{"compound": "ordered Mg₀.₇₅Zn₀.₂₅Te", "space_group": "P4̄3m", "method": "r2SCAN's bands fitted to HSE06's (with spin-orbit coupling)", "HSE06 band gap of the underlying bands, including spin–orbit coupling [eV]": 2.47}
{"compound": "RbSbBrF₃", "space_group": "P1̄", "method": "r2SCAN's bands fitted to HSE06's (with spin-orbit coupling)", "HSE06 band gap of the underlying bands, including spin–orbit coupling [eV]": 4.67}
{"compound": "K₂TiO₃ (potassium metatitanate)", "space_group": "Cmcm", "method": "r2SCAN's bands fitted to HSE06's (with spin-orbit coupling)", "HSE06 band gap of the underlying bands, including spin–orbit coupling [eV]": 5.18}
{"compound": "zircon-type lutetium vanadate", "method": "r2SCAN's bands fitted to HSE06's (with spin-orbit coupling)", "HSE06 band gap of the underlying bands, including spin–orbit coupling [eV]": 4.48}
{"compound": "Cu₂CdSiTe₂S₂", "space_group": "C2", "method": "r2SCAN's bands fitted to HSE06's (with spin-orbit coupling)", "HSE06 band gap of the underlying bands, including spin–orbit coupling [eV]": 1.55}
{"compound": "TlTeI₃", "space_group": "P2₁/c", "system": "temperature: 900, bands: hse06, carriers: holes, doping: 19", "method": "r2SCAN's bands fitted to HSE06's (with spin-orbit coupling)", "HSE06 band gap of the underlying bands, including spin–orbit coupling [eV]": 1.45}
{"compound": "RbMg4P3", "space_group": "R-3m", "method": "r2SCAN's bands fitted to HSE06's (with spin-orbit coupling)", "HSE06 band gap of the underlying bands, including spin–orbit coupling [eV]": 1.86}
{"compound": "SbAs₃Te₆", "space_group": "P2₁/m", "method": "r2SCAN's bands fitted to HSE06's (with spin-orbit coupling)", "HSE06 band gap of the underlying bands, including spin–orbit coupling [eV]": 0.54}
{"compound": "ordered Mg₀.₂₅Hg₀.₇₅S", "space_group": "I4̄2m", "system": "temperature: 900, bands: hse06, carriers: holes, doping: 19", "method": "r2SCAN's bands fitted to HSE06's (with spin-orbit coupling)", "HSE06 band gap of the underlying bands, including spin–orbit coupling [eV]": 1.38}
{"compound": "BaMg2S3", "space_group": "Immm", "method": "r2SCAN's bands fitted to HSE06's (with spin-orbit coupling)", "HSE06 band gap of the underlying bands, including spin–orbit coupling [eV]": 2.92}
{"compound": "ordered In₀.₇₅Al₀.₂₅P", "space_group": "I4̄2m", "system": "temperature: 900, bands: hse06, carriers: electrons, doping: 19", "method": "r2SCAN's bands fitted to HSE06's (with spin-orbit coupling)", "HSE06 band gap of the underlying bands, including spin–orbit coupling [eV]": 1.96}
{"compound": "ZnIn2TeS3", "space_group": "P2/m", "method": "r2SCAN's bands fitted to HSE06's (with spin-orbit coupling)", "HSE06 band gap of the underlying bands, including spin–orbit coupling [eV]": 1.55}